Simulation summary

r2SCAN run on ordered Mg0.75Zn0.25O in Pm-3m, +2% biaxial strain in the (001) plane finished: energy relative to the unstrained cell = 6.958 meV/atom, mean in-plane stress, positive in tension = 5.798 GPa
PBEsol run on BaAlGaB2O7 in R3, +1.2% uniaxial strain along [11-20] finished: energy relative to the unstrained cell = 0.795 meV/atom, uniaxial stress, positive in tension = 1.430 GPa
MACE-MPA-0 (machine-learned potential) run on MgCdZn2Se2S2 in C2, -2.25% biaxial strain in the (001) plane, other dimensions held finished: energy relative to the unstrained cell = 9.757 meV/atom, mean in-plane stress, positive in tension = -3.029 GPa
LAK run on AlB2N3 in I-4m2, +0.75% biaxial strain in the (110) plane finished: energy relative to the unstrained cell = 1.326 meV/atom, mean in-plane stress, positive in tension = 4.548 GPa
Tersoff (force field) run on α-gallium(III) nitride, +3% biaxial strain in the (10-10) plane finished: energy relative to the unstrained cell = 22.77 meV/atom, mean in-plane stress, positive in tension = 10.40 GPa
PET-OMat-S (machine-learned potential) run on wurtzite cadmium selenide, -1.5% biaxial strain in the (0001) plane finished: energy relative to the unstrained cell = 3.402 meV/atom, mean in-plane stress, positive in tension = -1.211 GPa
MACE-MPA-0 (machine-learned potential) run on Hf2S in P63/mmc, +2.4% biaxial strain in the (10-10) plane, other dimensions held finished: energy relative to the unstrained cell = 21.82 meV/atom, mean in-plane stress, positive in tension = 7.205 GPa
PET-MAD-S 1.6 (machine-learned potential) run on w-boron nitride in P6_3mc, +2.4% uniaxial strain along [11-20], other dimensions held finished: energy relative to the unstrained cell = 9.244 meV/atom, uniaxial stress, positive in tension = 20.28 GPa
r2SCAN+D3(BJ) run on MgPb2I6 in C2/m, -3% uniaxial strain along [010] finished: energy relative to the unstrained cell = 3.132 meV/atom, uniaxial stress, positive in tension = -0.851 GPa
PBEsol run on CsBi2F7 in Cmmm, +1.5% uniaxial strain along [001], other dimensions held finished: energy relative to the unstrained cell = 1.847 meV/atom, uniaxial stress, positive in tension = 2.007 GPa
LDA run on CsI2 in C2/m, -1% biaxial strain in the (100) plane finished: energy relative to the unstrained cell = 0.789 meV/atom, mean in-plane stress, positive in tension = -0.258 GPa
r2SCAN run on ordered Ge2.5Si0.5N4 in F-43m, +0.75% biaxial strain in the (111) plane finished: energy relative to the unstrained cell = 2.210 meV/atom, mean in-plane stress, positive in tension = 4.834 GPa
TM run on Cs2SeI4 in I4/mmm, +1.5% biaxial strain in the (001) plane finished: energy relative to the unstrained cell = 0.889 meV/atom, mean in-plane stress, positive in tension = 0.201 GPa
SevenNet-0 (machine-learned potential) run on CuPt-ordered Ga0.5Al0.5As, +1.5% biaxial strain in the (0001) plane, other dimensions held finished: energy relative to the unstrained cell = 4.822 meV/atom, mean in-plane stress, positive in tension = 2.090 GPa
r2SCAN+D3(BJ)-ATM run on Li2O (lithia) in P4_2/mnm, -3.6% biaxial strain in the (110) plane, other dimensions held finished: energy relative to the unstrained cell = 18.20 meV/atom, mean in-plane stress, positive in tension = -9.626 GPa
rev-vdW-DF2 run on CdI2-type hafnium disulphide, +3.6% uniaxial strain along [1-100], other dimensions held finished: energy relative to the unstrained cell = 11.80 meV/atom, uniaxial stress, positive in tension = 4.817 GPa
MACE-MPA-0 (machine-learned potential) run on CsRbLi2I4 in Imm2, +2% biaxial strain in the (100) plane, other dimensions held finished: energy relative to the unstrained cell = 2.390 meV/atom, mean in-plane stress, positive in tension = 0.427 GPa
PBEsol run on K2GeBr4 in C2/m, -1% biaxial strain in the (001) plane finished: energy relative to the unstrained cell = 0.601 meV/atom, mean in-plane stress, positive in tension = -0.320 GPa
PET-OMat-S (machine-learned potential) run on NbCo2Zn in Fm-3m, +1.2% biaxial strain in the (001) plane finished: energy relative to the unstrained cell = 1.925 meV/atom, mean in-plane stress, positive in tension = 1.953 GPa
PBEsol run on AcZn2VN4 in I-42m, +2% uniaxial strain along [001], other dimensions held finished: energy relative to the unstrained cell = 2.262 meV/atom, uniaxial stress, positive in tension = 2.711 GPa
r2SCAN run on moissanite-6H (silicon carbide), -0.5% biaxial strain in the (10-10) plane finished: energy relative to the unstrained cell = 0.937 meV/atom, mean in-plane stress, positive in tension = -2.931 GPa
PET-OMAD-S+D3(BJ) (machine-learned potential) run on cuprite (dicopper oxide), +2% biaxial strain in the (110) plane finished: energy relative to the unstrained cell = -1.289 meV/atom, mean in-plane stress, positive in tension = -0.419 GPa
rVV10 run on GeAsSe in Pnna, +1.5% biaxial strain in the (001) plane finished: energy relative to the unstrained cell = 2.782 meV/atom, mean in-plane stress, positive in tension = 1.088 GPa
PBEsol run on HfSiO4 (hafnium orthosilicate) in I4_1/amd, +1.5% uniaxial strain along [001] finished: energy relative to the unstrained cell = 2.781 meV/atom, uniaxial stress, positive in tension = 5.681 GPa